InS (indium monosulfide) [C2/m, monoclinic]; r2SCAN+D3(BJ); lattice constant a: 6.717 Å; lattice constant b: 3.878 Å; lattice constant c: 8.443 Å; density: 4.601 g/cm³; mean distance to the nearest neighbour: 2.522 Å; mean distance from S to its 3 nearest neighbours: 2.522 Å; vs experiment: InS (Pnnm): density 5.18 g/cm³
Sc6SiGe2Se3 [C2/m]; r²SCAN; formation energy: -1.41 eV per atom
Ba4Ge3O10 [I4/mmm, tetragonal], -0.75% uniaxial strain along [110]; LC-ωPBE; computed band gap: 7.62 eV
Au3Ti [P4/mmm, tetragonal]; PET-OMat-S (machine-learned potential); shear modulus (Hill average): 30.74 GPa; Young's modulus (Hill average): 85.76 GPa; elastic constant C11: 164.2 GPa; elastic constant C12: 119.2 GPa; elastic constant C13: 121.7 GPa; elastic constant C33: 169.7 GPa
Ni2ScSi2 [I4/mmm, tetragonal], on the lattice of EuNi2Si2; OFR2; density of states within about 0.4 eV of the Fermi level: 0.686 states/eV per atom
Ga6ZnAg [P4/mmm, tetragonal]; HSE06; computed band gap: 0.00 eV
monoclinic wolframite scandium niobate; PBEsol; bulk modulus: 174 GPa
Zr6MoSn [Pm-3]; PBEsol; formation energy: -0.15 eV per atom